Calculated properties

tetragonal SrCaW$_2$O$_8$ in I-4, #82 was studied in PBE, where its hole effective mass (harmonic mean over directions) equals 2.467 m_0 and its alloy formation enthalpy from the I41/a parent compounds CaWO$_4$ and SrWO$_4$ equals 7.373 meV/atom.
Within PBEsol, Ba2AlGaSi2H2 in Cm is found to have a hole effective mass (harmonic mean over directions) of 0.654 m_0, a shear modulus (VRH average) of 41.77 GPa, a Hill Young's modulus E$_H$ of 99.37 GPa, a highest Gamma-point phonon wavenumber of the calculated cell of 1260 1/cm, an alloy formation enthalpy from the P3m1 parent compounds BaGaSiH and BaAlSiH of 1.000 meV/atom and a Voigt-Reuss-Hill Poisson ratio ν$_{VRH}$ of 0.189.
rhombohedral ordered GeS$_{0.5}$Te$_{0.5}$ in R3m, #160 (+1% equibiaxial strain in (0001)) was studied in GLLB-SC, where its hole effective mass (harmonic mean over directions) equals 0.154 m_0.
Experimentally, ZnTe (zincblende, F-43m) at ambient pressure has a hole mass of 0.65 m_e (300 K). Within LAK, zinc telluride (ZnTe) (external pressure of 1.5 GPa) is found to have a hole effective mass (harmonic mean over directions) of 0.238 m_0.
Within PBEsol, fluorite cadmium fluoride in Fm-3m, #225 (lattice fixed to that of CaF$_2$) is found to have a hole effective mass (harmonic mean over directions) of 2.744 m_0.
When InP (F-43m) at ambient pressure is measured, the hole mass is 0.64 m_e (weighted average). zinc-blende InP in F-43m (at 8 GPa) was studied in PBEsol+D3(BJ), where its hole effective mass (harmonic mean over directions) equals 0.181 m_0.
Within mBJ, antifluorite sodium selenide in Fm-3m, #225 (external pressure of 1 GPa) (remark: doubtful) is found to have a hole effective mass (harmonic mean over directions) of 1.465 m_0.
Within PBE, CuAu-I Ga$_{0.5}$Al$_{0.5}$As is found to have a hole effective mass (harmonic mean over directions) of 0.160 m_0.
Within rSCAN, trigonal YScN$_2$ in P3m1, #156 is found to have a hole effective mass (harmonic mean over directions) of 0.459 m_0.
tetragonal MgZn$_2$SSe$_2$ in I-4m2, #119 was studied in optB88-vdW, where its hole effective mass (harmonic mean over directions) equals 0.374 m_0.
ferroelectric LiNbO3 in R3c (at 8 GPa) was studied in LAK, where its hole effective mass (harmonic mean over directions) equals 1.723 m_0.
BaCu2Se2 in I4/mmm was studied in r2SCAN (remark: doubtful), where its hole effective mass (harmonic mean over directions) equals 0.389 m_0.
tetragonal MgGa$_2$GeN$_4$ in I-4, #82 was studied in PBEsol (remark: doubtful), where its hole effective mass (harmonic mean over directions) equals 0.483 m_0.
aluminum nitride (AlN) (+1% equibiaxial strain in (0001)) was studied in WC, where its hole effective mass (harmonic mean over directions) equals 0.648 m_0.
Cs2AgSbCl6 double perovskite in Fm-3m was studied in GLLB-SC, where its hole effective mass (harmonic mean over directions) equals 0.456 m_0.
cubic Ba$_2$InVO$_6$ in Fm-3m, #225 was studied in r2SCAN (remark: doubtful), where its hole effective mass (harmonic mean over directions) equals 1.393 m_0.